First-principles data

| Crystal | Symmetry | Method | Relative Tl(s) contribution to the VB-edge states [%] |
|---|---|---|---|
| CsTlBr3 | Fm-3m | r²SCAN+rVV10 | 33 |